Calculated properties

Q: What does PBEsol+D3(BJ) give for substitutional I on the Se site (I_Se) in NaAlSe2 in C2/c, monoclinic (site fraction 1/16) (remark: doubtful: the moment doesn't fit the electron count, so bands are partly filled on this k-mesh)?
A: The calculated widest gap near the Fermi level is 1.977 eV and the calculated gap between filled and empty levels is 0.000 eV.

Q: What does PET-OMat-S (machine-learned potential) give for Ba2Ga2SnGeSb6 in Pm?
A: The formation energy is -0.29 eV per atom.

Task: estimate the r²SCAN+SOC result for the (10-10) surface of Hf6Sb2As in P-62m (19.4 Å film) (remark: doubtful: the cells may differ in a second way, such as a distortion that only some of them made, so their differences needn't come from the stated change).
Answer: density of states within about 0.2 eV of the Fermi level 0.640 states/eV per atom

Task: estimate the DFT-PBEsol result for the (10-10) surface of Cd5ZnTe6 in P31m (20.4 Å film).
Answer: ionization energy 5.19 eV

Q: What does DFT-PBEsol give for the (100) surface of Co3Ga in I4/mmm (5.4 Å film)?
A: The density of states within about 0.2 eV of the Fermi level is 1.530 states/eV per atom, the spin polarisation near the Fermi level is -70.65 % and the largest spin moment on one atom is 1.768 μB.

Task: estimate the r²SCAN+D3(BJ) result for F substituting for O in Ca4AsBiO in I4mm (1 in 5).
Answer: calculated widest gap near the Fermi level 1.479 eV and calculated gap between filled and empty levels 0.000 eV

Task: estimate the DFT-PBEsol result for a neutral Te vacancy (V_Te) (3-fold site) in Cr4AlTe8 in F-43m, cubic (26 atoms per supercell).
Answer: density of states within about 0.4 eV of the Fermi level 0.291 states/eV per atom, spin polarisation near the Fermi level 74.06 %, net spin moment of the cell 23.93 μB and largest spin moment on one atom 3.232 μB

Q: What does DFT (r2SCAN) give for InPS in P21/m, monoclinic?
A: The volume is 20.7 Å³ per atom.

Task: estimate the DFT (r2SCAN) result for a neutral Au vacancy (5-fold site) in Ba2Au3Sn4Ge in P-4m2 (30-atom cell).
Answer: density of states within about 0.4 eV of the Fermi level 0.388 states/eV per atom

Q: What does DFT (r2SCAN) give for substitutional Pb on the Al site (Pb_Al) in Co2Al2Si in P-3m1, trigonal (site fraction 1/12)?
A: The lattice constant a is 3.881 Å, the lattice constant c is 4.973 Å, the mean distance from the doped site to its 11 nearest neighbours is 2.754 Å and the change in volume per atom is 2.409 %.

Q: What does r²SCAN+rVV10 give for a neutral Sn vacancy (next to 1 Ni, 4 Pd and 4 Sn) in Pd3NiSn6 in P21/c (40-atom cell)?
A: The density of states within about 0.4 eV of the Fermi level is 0.418 states/eV per atom.

Q: What does DFT (r2SCAN) give for a (100)-oriented surface of WPt3 in Pmmn, orthorhombic (9.1 Å slab)?
A: The density of states within about 0.2 eV of the Fermi level is 0.724 states/eV per atom.

Q: What does hybrid DFT (HSE06) give for substitutional Ru on the Ag site (Ru_Ag) in stannite silver zinc tin sulfide (site fraction 1/10) (remark: doubtful)?
A: The calculated widest gap near the Fermi level is 0.492 eV and the calculated gap between filled and empty levels is 0.492 eV.

Q: What does rVV10 give for Sn4SSe7 in Cm, monoclinic (remark: doubtful: the gap is so narrow that the bands may be inverted)?
A: The hole mass (harmonic mean over directions) is 0.551 m_e.

Task: estimate the hybrid DFT (HSE06) result for the (100) surface of Fr4OCl2 in I4/mmm (14.5 Å film).
Answer: mean distance to the nearest neighbour 3.082 Å, distance between the film's outermost nuclei 12.36 Å and shortest distance between two atoms 2.717 Å

Q: What does DFT-PBEsol give for Ge2Si7C in Cm?
A: The density of states within about 0.4 eV of the Fermi level is 0.072 states/eV per atom.